DFT results

When Ti7Fe6 in R-3m is calculated with SevenNet-0 (machine-learned potential), the cell volume per atom is 13 Å3/atom.
We ran DFT (PBEsol) on alpha-PbO2-type SnO₂ (remark: doubtful) and found that its harmonic average of the effective mass of holes over crystal directions is 2.208 m_e.
We ran MACE-MPA-0 (machine-learned potential) on Pt₄Ni₅PdCu₂ in I4mm and found that its transverse wave speed c_T in a polycrystalline solid is 2.406 km/s and its elastic-constant Debye temperature T_D is 339.9 K.
We ran hybrid DFT (HSE06) on PrRuGe in P4/nmm and found that its computed band gap E_g is 0.0 eV.